| Formula | Symmetry | Method | Result |
|---|---|---|---|
| V2ZnO4 | Cm | r2SCAN+U shifted to the HSE06 gap | refractive index at 589 nm at 56° to the c axis 2.17; refractive index at 589 nm for light polarized at 22° to a 2.24; b-axis refractive index at 589 nm 2.30 |
| InCsS2 | C2/c | r2SCAN+rVV10 | ΔH_f -1.21 eV per atom |